{"formula": "siloxane-bridged (0001) surface of α-quartz SiO2, initially bare, after substitution of 2 F for each of 7.0 O atoms per nm²", "case": "cell area 1.44 nm²", "xc": "r2SCAN+rVV10", "remark": "a rebuilt layer, which a real surface needn't reach", "mean net atomic charge (Bader) before modification, surface Si that gains 2 added F neighbors [e]": 3.35, "mean net atomic charge (Bader) after modification, surface Si with 2 added F neighbors [e]": 3.38, "average initial length of the Si–O back bonds left unbroken by the modification, for surface Si atoms that bond to 2 added F [Å]": 1.600, "⟨d(Si–O)⟩ of the intact back bonds after modification for surface Si bonded to 2 of the added F atoms [Å]": 1.601}
{"formula": "C2H4 on Si(111) terminated by one H atom per surface Si atom", "case": "coverage 0.87 per nm², reacted: C2H5 (with H from the surface, on Si)", "xc": "RPBE-D3//r2SCAN+rVV10", "remark": "not checked against measurements; other products may be lower", "reactive chemisorption energy, gas-phase reference (negative = exothermic) [eV]": -1.44}
{"formula": "amorphous oxide with a metal composition of In:Ga:Zn = 10:1:1", "case": "O vacancy (charge +1; the missing O was bonded to 3 In; nearest metals In at 2.0 Å, In at 2.2 Å, In at 2.3 Å, In at 3.1 Å and In at 3.6 Å)", "xc": "HSE06 on r2SCAN geometries", "remark": "not checked against measurements; a learned potential made the glass; it may ionize in a larger cell; this form is never the stable one in HSE06", "rms width of the whole ESR spectrum from In, Ga and H hyperfine coupling [mT]": 278.8, "square root of the second central moment of the full EPR spectrum due to In, Ga and H hyperfine interactions without the nucleus contributing most [mT]": 57.5, "spin delocalization (participation ratio, fraction of the ~180-atom cell)": 0.054}
{"formula": "surface reaction CH3OH* + O* ⟶ CH3O* + OH* on the Ru(10-11) slab", "xc": "optB88-vdW//rev-vdW-DF2", "remark": "not checked against measurements", "ΔE_rxn (species adsorbed separately) [eV]": -0.34}
{"formula": "NH3 adlayer/β-Mo2N(001) (Mo/N-terminated)", "case": "A = 1.08 nm²", "xc": "optB88-vdW//rev-vdW-DF2", "remark": "not checked against measurements", "average E_ads at 0.9 adsorbates/nm², negative for exothermic adsorption [eV]": -1.29, "average E_ads at 3.7 adsorbates/nm², negative for exothermic adsorption [eV]": -1.16, "average E_ads at 5.6 adsorbates/nm², negative for exothermic adsorption [eV]": -1.06, "average E_ads at 7.4 adsorbates/nm², negative for exothermic adsorption [eV]": -0.96, "average E_ads at 8.3 adsorbates/nm², negative for exothermic adsorption [eV]": -0.91}
{"formula": "Ti-doped polar orthorhombic Hf0.5Zr0.5O2 (Pca2₁) with Ti on 25% of cation sites", "case": "at zero stress, one Hf12Zr12Ti8O64 SQS realization, spatially uniform switching, roles of polar and spacer layers exchanged", "xc": "r2SCAN+rVV10", "VTS per cation [Å³]": 33.93, "calculated Eg (at the transition state) [eV]": 3.48}
{"formula": "reaction Ir(acac)(CO)* → Ir(acac)* + CO* on Ir(211)", "case": "acac: acetylacetonate", "xc": "harmonic transition-state theory on RPBE//rev-vdW-DF2", "log10(kf/s⁻¹) at 200 °C": 10.5, "log10(kf/s⁻¹) at 300 °C": 10.9, "log10(kf/s⁻¹) at 400 °C": 11.2, "log10 of the site-normalized backward rate constant in s⁻¹ at unit coverages, 300 °C": 6.1}
{"formula": "dissociation of adsorbed cyclo[CH2CH2CH2CH2CH2CH] into cyclo[CH2CH2CH2CH2CHCH]* and H* on Cu(111)", "xc": "harmonic transition-state theory on optB88-vdW//rev-vdW-DF2", "remark": "the same calculation in rev-vdW-DF2 missed its lab check on barriers", "log10(kf/s⁻¹) at 200 °C": 5.0, "log10(kf/s⁻¹) at 300 °C": 6.5, "log10(kf/s⁻¹) at 400 °C": 7.6, "log10 of the site-normalized backward rate constant in s⁻¹ at unit coverages, 300 °C": 4.2}
{"formula": "gas-phase dissociative ionization e⁻ + Ni(CO)2(SMe2) → Ni(CO)2⁺ + Me2S + 2 e⁻", "xc": "ωB97M-V//ωB97X-D3(BJ)", "remark": "not checked against measurements; far from the other functionals; the double hybrid and the other functionals disagree", "thermochemical threshold at 0 K [eV]": 8.29}
{"formula": "monoclinic HfO2", "case": "Rh_Hf center, most favourable atomic arrangement for each defect charge", "xc": "DFT-HSE06", "remark": "the supercell may bias an open shell's anisotropy; not checked against measurements", "defect level E(0/-1) − Ev, hydrostatic strain with ΔV/V₀ = -1.5% [eV]": 1.833, "defect level E(0/-1) − Ev, hydrostatic strain with ΔV/V₀ = +1.5% [eV]": 1.758, "defect level E(0/-1) − Ev, (001) biaxial strain of -2% [eV]": 1.996, "defect level E(0/-1) − Ev, (001) biaxial strain of +2% [eV]": 1.675, "defect level E(0/-1) − Ev, uniaxially stressed along [100] to -1% strain [eV]": 1.831, "defect level E(0/-1) − Ev, uniaxially stressed along [100] to +1% strain [eV]": 1.733}
{"formula": "decomposition of adsorbed SiCl2CH3 to adsorbed CH3 and adsorbed SiCl2 on the Co(0001) surface", "xc": "r2SCAN+rVV10//rev-vdW-DF2", "remark": "not checked against measurements", "ΔE_rxn (species adsorbed separately) [eV]": 0.29}
{"formula": "SnBr + H channel of gas-phase SnHBr dissociation", "xc": "ωB97M-V//ωB97X-D3(BJ)", "remark": "not checked against measurements", "BDE(0 K) [eV]": 2.49}
{"formula": "gas-phase dissociation GaHMeCl → GaHCl + CH3", "xc": "CCSD(T)//ωB97X-D3(BJ)", "remark": "not checked against measurements", "BDE(0 K) [eV]": 3.23}
{"formula": "6-atom Ru cluster on the Ti(0001) surface", "case": "best structure from the search, no reaction with the substrate", "xc": "DFT-PBEsol", "remark": "the same calculation in r2SCAN+rVV10 missed its lab check; includes a change of the slab's own moment; the program warned about an electronic state; the slab's magnetism may be an artefact", "Eb = [n E_adatom/slab − E_cluster/slab − (n − 1) E_slab]/n [eV]": -0.06}
{"formula": "cubic In2O3", "case": "Va_O-Va_In, charge -1, on the In site with 6 O at 2.13 to 2.23 Å, atom: In with 6 O at 2.07 to 2.28 Å, 3.3 Å from the defect", "xc": "HSE06 ΔSCF on r2SCAN geometries", "remark": "such values missed their lab check, which had only other elements", "ΔEB(In 3d) relative to the same site in the perfect lattice [eV]": -0.84, "In 3d core-level binding energy shift relative to the average over In sites in the perfect crystal [eV]": -0.88}
{"formula": "AlN", "sg": "F-43m", "case": "coherent twin boundary on (111), a rotation twin", "xc": "PBEsol on r2SCAN geometries", "remark": "not checked against measurements", "planar fault energy [mJ/m²]": -77.2}